First-principles data

Calculations on Zr on La's site next to interstitial O in hexagonal La2O3 (P-3m1) (charge 0, spin 1/2, about Cs symmetry, nucleus: La with 8 O at 2.38 to 2.98 Å, 2.98 Å from the atom with the most spin, mean of 2 alike) with DD-PBE0 on HSE06 geometries (remark: this charge is never the stable one; the isotropic part lacks core polarization) yield an isotropic ¹³⁹La hyperfine coupling a of -17.6 MHz and an axial ¹³⁹La hyperfine coupling b (A∥ = a + 2b) of -1.27 MHz.